Calculated properties

Formula & System & Method & Remark & Bonded N–H distance [Å] & Shortest N–Si bond length [Å] & Maximum bond distance r_max(N–Si) [Å] & N–Al bond length to the adsorbate [Å] \\
\hline
a-Si3N4 with 4.3 F/nm² and 4.3 NH/nm² & surface N atom (bonded to H and 2 Si, and to Al of the adsorbate; 0.8 Å below the adsorbate-free surface's top heavy atom) beside intact adsorbed AlMe3, at a coverage of 0.86/nm² & r2SCAN+rVV10 & one small patch, and a learned potential made the glass; the surface is metastable, as it has a lower form & 1.02 & 1.78 & 1.80 & 2.09 \\